Calculated properties

HSE06 hybrid DFT gives Au on Ge's site in diamond-cubic Ge [Fd-3m] (at the measured lattice, charge -2, spin 1/2, about Cs symmetry, nucleus: Ge with 3 Ge at 2.41 to 2.46 Å and 1 Au at 2.42 Å, 3.89 Å from the atom with the most spin, mean of 2 alike) (remark: sensitive to the k-mesh; the isotropic part lacks core polarization) an isotropic ⁷³Ge hyperfine constant of -17.2 MHz and a ⁷³Ge anisotropic hf coupling A_aniso (A∥ = A_iso + 2A_aniso) of -2.41 MHz.